F at the fcc Ir Σ5 (310)[001] symmetric tilt GB, segregation site: most compressed Ir, boundary area per solute atom = 0.94 nm² / r²SCAN (remark: this method missed its lab check) / segregation energy from substitutional solution in bulk iridium (negative when the solute is bound) 0.14 eV